Computed values

Sc₂YS₄ [Cmcm] by r²SCAN → elongation of the equilibrium shape 1.04, flatness of the equilibrium shape 1.06, share of the equilibrium shape on its main form of face 41 %, mean surface energy of the equilibrium shape 0.72 J/m², formation energy of a 5 nm particle -2.144 eV per atom, sphericity of the equilibrium shape 0.89